Computed values

transition-state theory on ωB97M-V//r2SCAN+rVV10 predicts that the etch step (*Ge)GeF3 → *GeF + GeF2(g) (GeF2 leaving; once the site has reacted with 2 F2) on Si0.5Ge0.5(100)-(2×1) slab with every dimer atom bonded to a single F (1.22 nm² supercell) (remark: r2SCAN+rVV10 missed its lab check on barriers; one random arrangement of the alloy; other bonds change too; the products lie above the transition state) has a log10 of the rate constant for crossing the barrier (in s⁻¹) at 25 °C of -8.3, a log10 of the rate constant for crossing the barrier (in s⁻¹) at 250 °C of 1.1 and a log10 of the rate constant for crossing the barrier (in s⁻¹) at 600 °C of 6.1.
transition-state theory on r2SCAN+rVV10 predicts that the reaction O-SiHMe2* + NH3 → O-SiMe2(NH2)* + H2 (co-reactant's ligand exchange; following O-H* + SiH2Me2 → O-SiHMe2* + H2; the grafted Si is bonded to one O of the surface) on α-cristobalite SiO2(101) with 4.9 single silanols per nm² (1.63 nm² cell) (remark: this method missed its lab check on barriers) has a log10 of the first-order rate constant in s⁻¹ for barrier crossing from the adsorbed state at 300 °C of -0.9 and a log10 of the first-order rate constant in s⁻¹ for barrier crossing from the adsorbed state at 400 °C of 0.8.
transition-state theory on RPBE//r2SCAN+rVV10 predicts that the reaction O-H* + AlMeCl2 → O-AlCl2* + CH4 (first ligand exchange) on α-Al2O3(0001) bearing 15.3 bridging OH per nm² (hydroxylated) (cell area 1.37 nm²) (remark: r2SCAN+rVV10 missed its lab check on barriers) has a log10 of the first-order rate constant in s⁻¹ for barrier crossing from the adsorbed state at 100 °C of 3.7, a log10 of the first-order rate constant in s⁻¹ for barrier crossing from the adsorbed state at 200 °C of 5.8, a log10 of the first-order rate constant in s⁻¹ for barrier crossing from the adsorbed state at 300 °C of 7.2 and a log10 of the first-order rate constant in s⁻¹ for barrier crossing from the adsorbed state at 400 °C of 8.1.
transition-state theory on HSE06-D3(BJ)//r2SCAN+rVV10 with a CCSD(T) cluster correction predicts that the etch step (*N)2(*NH)SiH + HF(g) + H2O(g) → (*N)2SiHF···*NH2 + H2O(g) (HF adding across the Si-N back bond (to *NH), with H2O as the proton's relay) on β-Si3N4(0001) (NH2: 6.0 nm⁻², NH: 6.0 nm⁻²) (cell area 1.50 nm²) (remark: r2SCAN+rVV10 missed its lab check on barriers) has a base-10 logarithm of the first-order rate constant in s⁻¹ for reaction of the adsorbed reactant at 25 °C of -9.5, a base-10 logarithm of the first-order rate constant in s⁻¹ for reaction of the adsorbed reactant at 250 °C of -0.2 and a base-10 logarithm of the first-order rate constant in s⁻¹ for reaction of the adsorbed reactant at 600 °C of 4.8.
transition-state theory on r2SCAN+rVV10 gives the etch step (*Ge)2(*GeH)Ge(SH) + H2O(g) + H2O(g) → (*Ge)(*GeH)Ge(OH)(SH) + *GeH + H2O(g) (H2O breaking the Ge-Ge back bond, with a second H2O as the proton's relay) on Ge(100)-(2×1):H,SH in which every dimer carries one SH and one H and every SH sits on the same side of the row (the site Ge atom begins bonded to S at 2.26 Å and to Ge at 2.45, 2.46, 2.50 Å, 1.28 nm² lateral cell) (remark: this method missed its lab check on barriers) a log10 of the first-order rate constant in s⁻¹ for reaction of the adsorbed reactant at 25 °C of -20.9, a log10 of the first-order rate constant in s⁻¹ for reaction of the adsorbed reactant at 250 °C of -7.1 and a log10 of the first-order rate constant in s⁻¹ for reaction of the adsorbed reactant at 600 °C of 0.2.
transition-state theory on rev-vdW-DF2//r2SCAN+rVV10 predicts that the reaction GeH3SiH3(g) → GeH2SiH3* + H* (dissociative adsorption) at neighbouring atoms of two dimers in one row (bare Si and bare Si) on bare Si(001) slab with 2×1 surface periodicity (cell area 2.36 nm²) (remark: r2SCAN+rVV10 missed its lab check on barriers) has a log10 of the first-order rate constant in s⁻¹ for barrier crossing from the adsorbed state at 800 °C of 10.6 and a log10 of the first-order rate constant in s⁻¹ for barrier crossing from the adsorbed state at 1000 °C of 10.8.
transition-state theory on ωB97M-V//r2SCAN+rVV10 gives the reaction O-H* + Ti(NMe2)4 → O-Ti(NMe2)3* + HNMe2 (first ligand exchange) on GaAs(110) fully covered by OH on the top Ga sites and H on the top As sites, one per site (1.35 nm² supercell) (remark: r2SCAN+rVV10 missed its lab check on barriers) a log₁₀ of the first-order rate constant for reaction from the adsorbed state, in s⁻¹, at 100 °C of 8.3, a log₁₀ of the first-order rate constant for reaction from the adsorbed state, in s⁻¹, at 200 °C of 9.2, a log₁₀ of the first-order rate constant for reaction from the adsorbed state, in s⁻¹, at 300 °C of 9.7 and a log₁₀ of the first-order rate constant for reaction from the adsorbed state, in s⁻¹, at 400 °C of 10.1.
transition-state theory on RPBE//r2SCAN+rVV10 gives the etch step *RuO2F + *F → RuO2F2(g) (the Ru is an adatom, and takes F from the terrace) on Ru(10-10) with a terrace F density of 1.1 per nm² (0.92 nm² supercell) (remark: not checked against measurements; a higher saddle may lie on the way; its electronic state is in doubt; r2SCAN+rVV10's magnetism here may be an artefact; the initial surface has a lower form; the products lie above the transition state) a log10 of the rate constant for crossing the barrier (in s⁻¹) at 25 °C of -13.0, a log10 of the rate constant for crossing the barrier (in s⁻¹) at 250 °C of -2.0 and a log10 of the rate constant for crossing the barrier (in s⁻¹) at 600 °C of 3.8.